First-principles data

PBEsol+D3(BJ) predicts that a sheet of 4H-lead iodide (3 layers) has a mean electron mass of 0.25 m_e.

GGA-PBE predicts that Zr3Ge3N8 (No. 5) has a mean electron mass of 0.75 m_e.

GGA-PBEsol gives NaAg2In3S6 (C2/m) (remark: doubtful) a mean electron mass of 0.37 m_e.

GGA-PBE gives Al5In3Ga4As12 (No. 1) a mean electron mass of 0.05 m_e.

GGA-PBEsol gives Ag3NbTe2S2 (No. 35) a mean electron mass of 1.01 m_e.

PBE+D3(BJ) gives a sheet of Sb2SeTe2 (No. 6) (2 layers) a mean electron mass of 0.10 m_e.

revTPSS gives a sheet of PbSe a mean electron mass of 0.13 m_e.

r2SCAN+D3(BJ) predicts that Sn2SSe3 (No. 8) (remark: doubtful) has a mean electron mass of 0.35 m_e.

PBE+D3(BJ) predicts that NaLiS2 (No. 156) has a mean electron mass of 0.49 m_e.

PBE+D3(BJ) gives W2MoS5Se (Cm) (remark: doubtful) a mean electron mass of 0.62 m_e.

rev-vdW-DF2 predicts that Mo2S3Se (No. 8) (remark: doubtful) has a mean electron mass of 0.63 m_e.

r2SCAN+D3(BJ) predicts that a sheet of SnGeS4 (No. 88) (2 layers) has a mean electron mass of 0.27 m_e.